{"compound": "rutile TiO2", "space_group": "P42/mnm", "system": "F on O's site, charge 0, spin 1/2, about Cs symmetry, nucleus: Ti with 6 O at 1.88 to 2.01 Å, 2.84 Å from the atom with the most spin", "method": "DD-PBE0 on HSE06 geometries", "remark": "not checked against measurements", "quadrupole coupling eQVzz/h of ⁴⁷Ti [MHz]": 24.5}